DFT results

According to PBE, an Al2CuNi(110) slab [P4/mmm] (4.1 Å thick) has a DOS within ~0.2 eV of EF of 0.376 states/eV per atom.

At the PBEsol level, MoTa6 [C2/m] shows a DOS within ~0.2 eV of EF of 1.089 states/eV per atom.

At the PBE level, an AlYN2(11-20) slab [P3m1] (6.9 Å thick) shows an electron affinity (EA) of 1.9 eV.

According to LDA, a w-aluminum nitride(11-20) slab (9.4 Å thick) (remark: doubtful: it includes the strain energy of another functional's geometry) has a surface energy of 2.5 J/m2.

At the PBE level, Y4P2S3 [P-43m] shows a calculated density of 3.212 g cm⁻³, a nearest-neighbor distance averaged over all atoms of 2.675 Å, a unit cell dimension a of 6.428 Å and a mean bond length at the S site for 4-fold coordination of 2.724 Å.

According to PET-OMat-S (machine-learned potential), a NiW3(111) slab [Pm-3m] (8.9 Å thick) has a surface energy of 2.7 J/m2.

According to PBEsol, SnZnMgO4 [Imma] has a heat of formation of -1.9 eV/atom.

According to LDA, a MoGeSi(010) slab [P21/m] (6.8 Å thick) has a DOS within ~0.2 eV of EF of 0.382 states/eV per atom.